With PET-OMat-S (machine-learned potential), we obtain for Cd4Hg2SSe5 (P3m1) (-1% uniaxial strain along [0001]) a strain energy Es of 0.524 meV/atom and a uniaxial stress (tension positive) of -0.570 GPa. Calculations on Mg₂ZrO₄ (Imma) (+3% [010] uniaxial strain) with PBEsol yield a strain energy Es of 7.672 meV/atom and a uniaxial stress (tension positive) of 7.032 GPa. Calculations on SiO2 (C2) (+2.4% shear strain between [100] and [010]) with BKS (force field) yield a strain energy Es of 0.457 meV/atom and a shearing stress of 0.343 GPa. With PBE, we obtain for Ga5AlP3As3 (Pm) (+3.6% biaxial strain in the (010) plane) a strain energy Es of 25.36 meV/atom and an average in-plane stress (tensile positive) of 4.978 GPa. With EAM (force field), we obtain for ε-Fe ((10-10) biaxial strain, ε = +2.25%) a strain energy Es of -26.76 meV/atom and an average in-plane stress (tensile positive) of -0.265 GPa. Calculations on SnGeSi₄N₈ (Pm) ((001) biaxial strain, ε = +0.5%) with MACE-MPA-0 (machine-learned potential) yield a strain energy Es of 0.563 meV/atom and an average in-plane stress (tensile positive) of 1.522 GPa. With PBEsol, we obtain for YBi₂O₄Cl (P4/mmm) (+2.25% [001] uniaxial strain) a strain energy Es of 2.249 meV/atom and a uniaxial stress (tension positive) of 1.909 GPa. With CHGNet 0.3.0 (machine-learned potential), we obtain for BaZnF4 (Cmc21) (-0.5% uniaxial strain along [100]) a strain energy Es of 0.089 meV/atom and a uniaxial stress (tension positive) of -0.346 GPa. With PBE+D3(BJ), we obtain for CuPt-ordered In₀.₅Ga₀.₅Sb (R3m) ((0001) biaxial strain, ε = -1.6%) a strain energy Es of 4.915 meV/atom and an average in-plane stress (tensile positive) of -1.546 GPa. With GFN1-xTB (tight binding), we obtain for bct Sn (I4/mmm) (-1.2% uniaxial strain along [100]) a strain energy Es of -1.397 meV/atom and a uniaxial stress (tension positive) of 1.315 GPa. With GFN1-xTB (tight binding), we obtain for ordered Ga₀.₇₅Al₀.₂₅N (P-43m) ((001) biaxial strain, ε = +1.6%) a strain energy Es of 2.946 meV/atom and an average in-plane stress (tensile positive) of 2.285 GPa. With PET-OMat-S (machine-learned potential), we obtain for BaSrHfSnO₆ (F-43m) (+0.75% [110] uniaxial strain) a strain energy Es of 0.567 meV/atom and a uniaxial stress (tension positive) of 1.662 GPa. With PW91, we obtain for a 2D slab of MoS₂ (+3% uniaxial strain along the shortest lattice vector, other dimensions fixed) a strain energy Es of 9.997 meV/atom and a uniaxial stress (tension positive) of 3.480 N/m. With GFN1-xTB (tight binding), we obtain for GeSi4 (R3m) (+3% uniaxial strain along [11-20]) a strain energy Es of 6.934 meV/atom and a uniaxial stress (tension positive) of 3.248 GPa. Calculations on a 2D slab of Si₃C₅ (biaxial in-plane strain ε = +0.8%) with PBEsol yield a strain energy Es of 2.019 meV/atom and a mean in-plane stress (σxx + σyy)/2 (negative in compression) of 2.272 N/m. Calculations on RhCo₃ (Pmm2) (-3% [001] uniaxial strain) with MACE-MPA-0 (machine-learned potential) yield a strain energy Es of 9.700 meV/atom and a uniaxial stress (tension positive) of -8.832 GPa. Calculations on ordered Mg₀.₇₅Zn₀.₂₅O (Pmmm) (+1.12% [001]/[100] shear strain) with rigid-ion Morse (force field) yield a strain energy Es of 0.352 meV/atom and a shearing stress of 1.072 GPa. Calculations on corundum-type In₂S₃ ((10-10) biaxial strain, ε = +1%) with rev-vdW-DF2 yield a strain energy Es of 1.428 meV/atom and an average in-plane stress (tensile positive) of 0.992 GPa. Calculations on AlPS2Te2 (C2) (+3% biaxial strain in the (001) plane) with PBE+D3(BJ) yield a strain energy Es of 1.695 meV/atom and an average in-plane stress (tensile positive) of 0.285 GPa. Calculations on zinc-blende ZnO ((111) biaxial strain, ε = -0.5%) with PET-OMat-S (machine-learned potential) yield a strain energy Es of 0.421 meV/atom and an average in-plane stress (tensile positive) of -1.122 GPa. With PET-MAD-S 1.6 (machine-learned potential), we obtain for a sheet of GaSe (-1% uniaxial strain along a shortest lattice vector) a strain energy Es of 0.738 meV/atom and a uniaxial stress (tension positive) of -0.770 N/m. Calculations on Sn2ZrTiO6 (Pmm2) (+3% uniaxial strain along [001]) with MACE-MPA-0 (machine-learned potential) yield a strain energy Es of 1.218 meV/atom and a uniaxial stress (tension positive) of 0.898 GPa. Calculations on Ba2ScNbO6 (P4/mmm) (+1% uniaxial strain along [110]) with PBEsol yield a strain energy Es of 0.973 meV/atom and a uniaxial stress (tension positive) of 2.465 GPa. With PET-OMAD-S (machine-learned potential), we obtain for Hf₂NbN₃ (P-3m1) (+1.5% [0001] uniaxial strain) a strain energy Es of 2.273 meV/atom and a uniaxial stress (tension positive) of 4.328 GPa. With PET-OMat-S (machine-learned potential), we obtain for Ga2AlAs2Sb (P3m1) (+0.5% uniaxial strain along [11-20]) a strain energy Es of 0.142 meV/atom and a uniaxial stress (tension positive) of 0.390 GPa. With PET-OMat-S (machine-learned potential), we obtain for ordered AlAs₀.₅Sb₀.₅ (Cm) ((100) biaxial strain, ε = -0.8%) a strain energy Es of 1.510 meV/atom and an average in-plane stress (tensile positive) of -1.091 GPa. With PET-OMat-S (machine-learned potential), we obtain for ZrTi₂NiSi₄ (Pm) (+1.5% [100]/[010] shear strain) a strain energy Es of 0.604 meV/atom and a shearing stress of 0.861 GPa. Calculations on Ag5Ti2F13 (C2/m) (+1% biaxial strain in the (001) plane) with PET-MAD-S 1.6 (machine-learned potential) yield a strain energy Es of 0.655 meV/atom and an average in-plane stress (tensile positive) of 0.775 GPa. Calculations on RuWO₅ (Amm2) ((100) biaxial strain, ε∥ = +1.5%, ε⊥ = 0) with r²SCAN (remark: doubtful: it includes the strain energy of another functional's geometry) yield a strain energy Es of 5.413 meV/atom. With PBEsol+D3, we obtain for ordered BaS₀.₅Te₀.₅ (R-3m) ((0001) biaxial strain, ε = -1.5%) a strain energy Es of 3.060 meV/atom and an average in-plane stress (tensile positive) of -0.879 GPa. Calculations on CoCuSi₂ (Pmn2₁) ((100) biaxial strain, ε = -0.75%) with MACE-MPA-0 (machine-learned potential) yield a strain energy Es of 0.446 meV/atom and an average in-plane stress (tensile positive) of -0.831 GPa. Calculations on TiNiGe (Pnma) ((010) biaxial strain, ε∥ = +2.4%, ε⊥ = 0) with BLYP yield a strain energy Es of 16.24 meV/atom and an average in-plane stress (tensile positive) of 6.902 GPa.